Computed values

* diamond cubic Si, substitutional antimony dopant complexed with interstitial carbon (Sb(Si)–C(i)), charge 0, spin 1/2, about Cs symmetry, nucleus: Sb with 4 Si at 2.57 to 2.67 Å, part of the defect, 3.29 Å from the atom with the most spin: hybrid DFT (HSE06) (remark: the isotropic part lacks core polarization) isotropic ¹²¹Sb hyperfine coupling constant 539 MHz, axial hyperfine parameter b of ¹²¹Sb (A∥ = A_iso + 2b) -27.4 MHz
* alpha-Al2O3 (R-3c), Sb on Al's site, charge -1, spin 1/2, about C3 symmetry, nucleus: Sb with 3 O at 2.08 Å, part of the defect and with the most spin: DD-PBE0 on HSE06 geometries (remark: the isotropic part lacks core polarization) isotropic ¹²¹Sb hyperfine coupling constant -475 MHz, axial hyperfine parameter b of ¹²¹Sb (A∥ = A_iso + 2b) 682 MHz
* beta-Si3N4, antimony-on-nitrogen substitution (Sb(N)), charge -1, spin 1/2, on the N site with 3 Si at a mean 1.74 Å, about Cs symmetry, nucleus: Sb with 3 Si at 2.36 to 2.39 Å, part of the defect, 2.36 Å from the atom with the most spin: hybrid DFT (HSE06) (remark: this charge is never the stable one; the isotropic part lacks core polarization) isotropic ¹²¹Sb hyperfine coupling constant -30.6 MHz, axial hyperfine parameter b of ¹²¹Sb (A∥ = A_iso + 2b) -3.07 MHz
* InGaZnO4 (P2/m, monoclinic), antimony-on-gallium substitution (Sb(Ga)), Ga and Zn ordered in rows, charge +1, spin 1/2, about Cs symmetry, nucleus: Sb with 5 O at 1.94 to 2.15 Å, part of the defect and with the most spin: DD-PBE0 on HSE06 geometries (remark: this charge is never the stable one; the isotropic part lacks core polarization) isotropic ¹²¹Sb hyperfine coupling constant 10816 MHz, axial hyperfine parameter b of ¹²¹Sb (A∥ = A_iso + 2b) 80.5 MHz
* hexagonal GaN, antimony-on-gallium substitution (Sb(Ga)), charge +1, spin 1/2, about C3v symmetry, nucleus: Sb with 4 N at 2.07 to 2.12 Å, part of the defect, 2.12 Å from the atom with the most spin: PBEsol on HSE06 geometries (remark: the isotropic part lacks core polarization; in a test radical the isotropic part was over 25% off the all-electron value) isotropic ¹²¹Sb hyperfine coupling constant 8319 MHz, axial hyperfine parameter b of ¹²¹Sb (A∥ = A_iso + 2b) -1.20 MHz